Calculated properties

At the DFT-r2SCAN level, Ba3HfTi2O9 (Pmm2, no. 25) (+2.4% biaxial strain in (100), no Poisson relaxation) (remark: doubtful) shows a hole effective mass (harmonic mean over directions) of 1.399 m₀.
According to DFT-r2SCAN, Pt4S3Se3Te2 (Pm, no. 6) ([010] axis strained uniaxially by +1.6%) has a density of electronic states g(E) within roughly 0.4 eV on either side of the Fermi level of 0.191 states/eV per atom.
According to DFT-PBEsol, GeTiO4 (P312, no. 149) (under biaxial strain of +1% in the (0001) plane) has an effective mass of electrons of 1.92 m₀.
According to DFT-PBE, Au5Bi (R32) has a density of electronic states g(E) within roughly 0.2 eV on either side of the Fermi level of 0.254 states/eV per atom.
At the DFT-r2SCAN level, Li2ThN2 (P-3, no. 147) (external pressure of 3 GPa) shows a dilatation ΔV/V of -2.419 %.
At the DFT-PBEsol level, PtNiAl3 (P3m1, no. 156) shows a formation enthalpy of -0.80 eV per atom.
According to DFT-PBE, BaSrHf2O6 (P4/mmm, no. 123) (+2% biaxial strain in (001), no Poisson relaxation) has a mean distance to the closest neighbouring atom of 2.273 angstrom, a shortest Ba–neighbor distance in the first coordination shell of 3.004 angstrom and a maximum distance from Ba to its first-shell neighbors of 3.008 angstrom.
At the DFT-PBE level, HfTaNb2N4 (C2/m) (+2% uniaxial strain along [100]) shows a computed energy gap of 0.00 eV.